Computed values

compound; symmetry; case; method; ionization potential [eV]
AlSiP3(0 0 1) surface; Pnma; thickness t = 12.1 Å; WC; 5.01